r2SCAN+U shifted to the HSE06 gap run on hexagonal RbU(SO4)2 in P6_3/mmc finished: refractive index perpendicular to the c axis at 589 nm = 1.72, refractive index along the c axis at 589 nm = 1.71
r2SCAN+rVV10 shifted to the HSE06 gap run on Rb2SnBrCl5 in I4mm finished: refractive index perpendicular to the c axis at 589 nm = 1.79, refractive index along the c axis at 589 nm = 1.82
r2SCAN+rVV10 shifted to the HSE06 gap run on orthorhombic Nd4N2Te3 in Pnma finished: index of refraction for a-polarized light (589 nm) = 3.13, index of refraction for b-polarized light (589 nm) = 3.64, refractive index along the c axis at 589 nm = 3.25
r2SCAN shifted to the HSE06 gap run on Li2O2 in Immm finished: index of refraction for a-polarized light (589 nm) = 1.52, index of refraction for b-polarized light (589 nm) = 1.80, refractive index along the c axis at 589 nm = 1.50
r2SCAN shifted to the HSE06 gap with spin–orbit coupling run on orthorhombic RbK2LiPb4 in Cmcm finished: index of refraction for a-polarized light (589 nm) = 2.65, index of refraction for b-polarized light (589 nm) = 3.52, refractive index along the c axis at 589 nm = 3.01
r2SCAN shifted to the HSE06 gap run on orthorhombic barium orthoborate in Pnnm finished: index of refraction for a-polarized light (589 nm) = 1.74, index of refraction for b-polarized light (589 nm) = 1.72, refractive index along the c axis at 589 nm = 1.74 [measured: Ba3(BO3)2 (phase not stated): refractive index 1.768 (at 589 nm, greatest principal value)]
r2SCAN shifted to the HSE06 gap run on hexagonal barium zinc germanate in P6_3 finished: refractive index perpendicular to the c axis at 589 nm = 1.78, refractive index along the c axis at 589 nm = 1.76
r2SCAN shifted to the HSE06 gap run on orthorhombic Er2HfS5 in Pnma finished: index of refraction for a-polarized light (589 nm) = 2.96, index of refraction for b-polarized light (589 nm) = 3.03, refractive index along the c axis at 589 nm = 2.97
r2SCAN shifted to the HSE06 gap run on KBrO4 in Pnma finished: index of refraction for a-polarized light (589 nm) = 1.67, index of refraction for b-polarized light (589 nm) = 1.65, refractive index along the c axis at 589 nm = 1.66
r2SCAN shifted to the HSE06 gap with spin–orbit coupling run on C8H20AgBiI5N in P-1 finished: refractive index at 589 nm for light polarized at 19° to b = 2.25, principal refractive index at 589 nm (axis inclined 34° to c) = 2.28, refractive index for 589 nm light polarised at an angle of 41° to the a-axis = 2.39
r2SCAN+rVV10 shifted to the HSE06 gap run on monoclinic K3Ba2US6 in C2/m finished: refractive index along c* at a wavelength of 589 nm = 2.08, index of refraction for b-polarized light (589 nm) = 2.16, index of refraction for a-polarized light (589 nm) = 2.17
r2SCAN+rVV10 shifted to the HSE06 gap run on monoclinic Ba4SiBr4 in C2/m finished: principal refractive index at 589 nm (axis inclined 31° to c) = 2.43, index of refraction for b-polarized light (589 nm) = 2.11, refractive index for 589 nm light polarised at an angle of 12° to the a-axis = 2.38
r2SCAN+rVV10 shifted to the HSE06 gap run on MgC2O4·2H2O in Fddd finished: index of refraction for a-polarized light (589 nm) = 1.66, index of refraction for b-polarized light (589 nm) = 1.41, refractive index along the c axis at 589 nm = 1.54
r2SCAN+rVV10 shifted to the HSE06 gap run on monoclinic PtTe2F in C2/m finished: refractive index for 589 nm light polarised at an angle of 32° to the a-axis = 3.65, principal refractive index at 589 nm (axis inclined 45° to c) = 4.55, index of refraction for b-polarized light (589 nm) = 5.21
r2SCAN+rVV10 shifted to the HSE06 gap run on (C8H6O4)(C4H4N2) in P-1 finished: refractive index for 589 nm light polarised at an angle of 27° to the a-axis = 1.52, principal refractive index at 589 nm approximately along b* = 1.96, principal refractive index at 589 nm (axis inclined 28° to c) = 2.03
r2SCAN+rVV10 shifted to the HSE06 gap run on orthorhombic ZnScInTe3 in Pnma finished: index of refraction for a-polarized light (589 nm) = 4.46, index of refraction for b-polarized light (589 nm) = 4.38, refractive index along the c axis at 589 nm = 4.16
r2SCAN+rVV10 shifted to the HSE06 gap run on orthorhombic Rb6Pd3Br4Cl8 in Amm2 finished: index of refraction for a-polarized light (589 nm) = 1.62, index of refraction for b-polarized light (589 nm) = 1.84, refractive index along the c axis at 589 nm = 1.90
r2SCAN shifted to the HSE06 gap run on Sr2PdF6 in Cmce finished: index of refraction for a-polarized light (589 nm) = 1.58, index of refraction for b-polarized light (589 nm) = 1.54, refractive index along the c axis at 589 nm = 1.54
r2SCAN shifted to the HSE06 gap run on monoclinic SrCd(SeO3)2 in P2_1/c finished: index of refraction for b-polarized light (589 nm) = 1.81, refractive index n for 589 nm light polarised almost normal to the a–b plane = 1.81, refractive index for 589 nm light polarised at an angle of 7° to the a-axis = 1.83
r2SCAN shifted to the HSE06 gap run on tetragonal Ta4Ir5Sb5 in I-4 finished: refractive index perpendicular to the c axis at 589 nm = 4.66, refractive index along the c axis at 589 nm = 4.67
r2SCAN+rVV10 shifted to the HSE06 gap run on triclinic C12H10N6 in P-1 finished: refractive index for 589 nm light polarised at an angle of 42° to the a-axis = 1.60, refractive index for 589 nm light polarised at an angle of 53° to the a-axis = 1.94, principal refractive index at 589 nm (axis inclined 39° to c) = 2.31
r2SCAN shifted to the HSE06 gap run on triclinic AgSeO4 in P-1 finished: refractive index at 589 nm for light polarized at 52° to b = 2.00, principal refractive index at 589 nm (axis inclined 38° to c) = 2.16, refractive index at 589 nm for light polarized at 43° to b = 5.25
r2SCAN+rVV10 shifted to the HSE06 gap run on monoclinic C12H12FeO6 in P2_1/c finished: refractive index for 589 nm light polarised at an angle of 38° to the a-axis = 0.07, index of refraction for b-polarized light (589 nm) = 1.52, principal refractive index at 589 nm (axis inclined 41° to c) = 1.68
r2SCAN+rVV10 shifted to the HSE06 gap run on triclinic C6H18N8O6S2 in P-1 finished: refractive index for 589 nm light polarised at an angle of 26° to the a-axis = 1.58, refractive index at 589 nm for light polarized at 26° to b = 1.80, principal refractive index at 589 nm (axis inclined 40° to c) = 1.93
r2SCAN+rVV10 shifted to the HSE06 gap run on CdBrF in P21/m finished: refractive index for 589 nm light polarised at an angle of 27° to the a-axis = 1.81, principal refractive index at 589 nm (axis inclined 52° to c) = 1.87, index of refraction for b-polarized light (589 nm) = 1.87
r2SCAN+rVV10 shifted to the HSE06 gap run on triclinic C6H14O2S2 in P-1 finished: principal refractive index at 589 nm (axis inclined 41° to c) = 1.61, refractive index for 589 nm light polarised at an angle of 35° to the a-axis = 1.71, refractive index at 589 nm for light polarized at 38° to b = 1.73
r2SCAN+U+rVV10 shifted to the HSE06 gap run on tetragonal Cs2VIBr5 in I4mm finished: refractive index perpendicular to the c axis at 589 nm = 2.33, refractive index along the c axis at 589 nm = 2.39
r2SCAN+rVV10 shifted to the HSE06 gap run on orthorhombic Ba2BiAlS5 in Cmc2_1 finished: index of refraction for a-polarized light (589 nm) = 2.69, index of refraction for b-polarized light (589 nm) = 2.59, refractive index along the c axis at 589 nm = 2.59
r2SCAN shifted to the HSE06 gap run on Cu2CdGeSe4 in Pmn21 finished: index of refraction for a-polarized light (589 nm) = 3.12, index of refraction for b-polarized light (589 nm) = 3.62, refractive index along the c axis at 589 nm = 3.26
r2SCAN shifted to the HSE06 gap run on triclinic K2Al2O(PO4)2 in P-1 finished: refractive index for 589 nm light polarised at an angle of 29° to the a-axis = 1.52, principal refractive index at 589 nm (axis inclined 46° to c) = 1.52, principal refractive index at 589 nm (axis inclined 44° to c) = 1.53
r2SCAN+rVV10 shifted to the HSE06 gap run on triclinic C13H16N2O6 in P-1 finished: refractive index at 589 nm for light polarized at 33° to b = 1.55, principal refractive index at 589 nm (axis inclined 42° to c) = 1.67, refractive index for 589 nm light polarised at an angle of 24° to the a-axis = 1.80
r2SCAN shifted to the HSE06 gap run on Mn(BH4)2 in P-4n2 finished: refractive index perpendicular to the c axis at 589 nm = 1.72, refractive index along the c axis at 589 nm = 1.74